DFT results

CuKSTe2Zr (space group No. 63) | r2SCAN+rVV10 | electric field gradient (EFG) Vzz at tellurium nuclei: 8.21 ×10²¹ V/m² | quadrupole asymmetry parameter for tellurium: 0.78 | electric field gradient (EFG) Vzz at sulfur nuclei: 3.49 ×10²¹ V/m² | quadrupole asymmetry parameter for sulfur: 0.85 | size of the S NMR quadrupolar coupling CQ: 5.86 MHz | highest nuclear quadrupole resonance frequency of sulfur: 3.26 MHz
CdPt6Zr (space group No. 123) | DFT (r2SCAN) | electric field gradient (EFG) Vzz at zirconium nuclei: -0.96 ×10²¹ V/m² | quadrupole asymmetry parameter for zirconium: 0.00 | size of the Zr NMR quadrupolar coupling CQ: 4.10 MHz | highest nuclear quadrupole resonance frequency of zirconium: 1.23 MHz | electric field gradient (EFG) Vzz at cadmium nuclei: 2.19 ×10²¹ V/m² | quadrupole asymmetry parameter for cadmium: 0.00
AsNiO6Ti (space group No. 163) | r2SCAN+U | largest magnetic moment from the spin density integrated over an atomic sphere: 1.77 Bohr magnetons
Ag2Hg2I3 (space group C2/m) | r2SCAN+rVV10 | unscreened Drude plasma energy: 2.27 eV | smallest principal Drude plasma energy ħω_p: 0.74 eV | first (lowest) plasmon energy: 1.30 eV | threshold photon energy ħω_ib for interband absorption: 2.43 eV | above-plasmon transparency window width: 1.13 eV | absorptance averaged over the solar spectrum in the opaque limit: 75 %
iron hemiboride (space group No. 70) | DFT (r2SCAN) | compression modulus: 235 GPa; vs expt.: Fe2B (I4/mcm): bulk modulus = 164 GPa
C18H48Si4Sn (space group No. 146) | r2SCAN+rVV10 | elastic modulus c11: 15.2 GPa | elastic modulus c12: 6.9 GPa | elastic modulus c13: 4.9 GPa | elastic modulus c33: 21.9 GPa | elastic modulus c44: 4.7 GPa | elastic modulus c14: 1.8 GPa
F6SnVZn (space group No. 163) | hybrid DFT (HSE06) | theoretical min. direct gap: 2.78 eV | theoretical Eg (with SOC): 2.67 eV
NiRuTa6 (space group No. 200) | DFT (r2SCAN) | electric field gradient (EFG) Vzz at tantalum nuclei: 24.0 ×10²¹ V/m² | quadrupole asymmetry parameter for tantalum: 0.70 | size of the Ta NMR quadrupolar coupling CQ: 1837 MHz | highest nuclear quadrupole resonance frequency of tantalum: 373 MHz | electric field gradient (EFG) Vzz at nickel nuclei: 0.00 ×10²¹ V/m² | electric field gradient (EFG) Vzz at ruthenium nuclei: 0.00 ×10²¹ V/m²